First-principles data

tetragonal PbTiO3 in P4mm, temperature: 300, carriers: holes, doping: 19 by r2SCAN meta-GGA → hole mobility μh at 300 K along the second-highest-mobility axis (AMSET) 57 cm²/Vs, fraction of hole scattering due to polar phonons in the pure crystal at 300 K 72 %, intrinsic hole–polar-phonon scattering rate at 300 K 44.2 per ps, μp from AMSET at 300 K and 10¹⁹ holes/cm³ 77 cm²/Vs, electrical conductivity σ computed with AMSET for 10¹⁹ cm⁻³ hole doping at 300 K 123 S/cm, figure of merit zT at 300 K and optimal hole doping, using an assumed value of κl 0.28